According to PBE+D3, GaB$_{5}$N$_{4}$P$_{2}$ in Amm2 (under 4.5 GPa) has an average electron effective mass of 0.19 m_e.